Calculated properties

crystal, space group, case, theory, remark, E_f [eV per atom]
tetragonal ZrTaF₆, I4/mmm, -, DFT (PBE), -, -3.03
hexagonal niobium phosphide (NbP), P6₃/mmc, initially wurtzite, DFT (PBE), doubtful: it includes the strain energy of another functional's geometry, -0.57
rhombohedral Al₂PAs, R3m, -, DFT (PBEsol), -, -0.50
rhombohedral SiGe₉, R3m, -, MACE-MPA-0 (machine-learned potential), -, 0.01